DFT results

PBEsol gives Ba$_3$La$_6$Co$_2$Cu (P$\bar{3}$1m, trigonal) (remark: doubtful: the cell and its end members may not have kept one structure) a ΔE$_{mix}$ vs. P$\bar{3}$m1 BaLa$_2$Co and P$\bar{3}$m1 BaLa$_2$Cu of -26.02 meV/atom.